AlB2-type tantalum diboride, applied [11-20]–[1-100] shear of +3.38% | PET-MAD-S 1.6 (machine-learned potential) (remark: without LO-TO splitting) | ω_max(Γ) 871 cm^-1
tungsten disulfide, ultrathin sheet | PBEsol | calculated lowest direct bandgap 1.939 eV
AsSbSeTe2 (Cm, monoclinic) | PBE+D3(BJ) | mean atomic volume 28 Å³ per atom
NaMgNdHg (F-43m) | PBEsol (remark: not the ground state) | elastic tensor component C12 27.75 GPa | elastic tensor component C44 22.66 GPa | maximum atom-resolved spin moment 3.288 Bohr magnetons
Zn2VAsO7 (C2/m), C2/m order with 100% unlike pairs | PET-OMat-S (machine-learned potential) | mean atomic volume 13 Å³ per atom
GaAlB3N5 (R3m, rhombohedral) | PBEsol | effective mass of electrons 0.44 m₀
Ca3CdO4 (Cmmm) | PBEsol | mean atomic volume 13 Å³ per atom
TaSiC2 (P3m1), at 1.5 GPa | PET-MAD-S 1.6 (machine-learned potential) | mean atomic volume 12 Å³ per atom